Calculations on SrAg4BaO4 in C2, No. 5 with r2SCAN+rVV10 yield a hole effective mass (harmonic mean over directions) of 0.802 m0. Calculations on calcite CaCO3 in R-3c, No. 167 (under +0.75% shear between [1-100] and [0001]) with PBE (remark: doubtful) yield a hole effective mass (harmonic mean over directions) of 2.654 m0.